Q: What does r2SCAN give for PtP2O7 in P21/c?
A: The electron polaron mass is 1.4 m_e and the hole polaron mass is 3.5 m_e.

Q: What does HSE06 + SOC give for p-type conduction in tin sulfide (SnS2) in R-3m, no. 166?
A: The Seebeck coefficient at 900 K (doping 1e+18 per cm³) is 842 μV/K, the Seebeck coefficient at 900 K (doping 1e+19 per cm³) is 643 μV/K, the Seebeck coefficient at 900 K (doping 1e+20 per cm³) is 445 μV/K and the Seebeck coefficient at 900 K (doping 1e+21 per cm³) is 250 μV/K.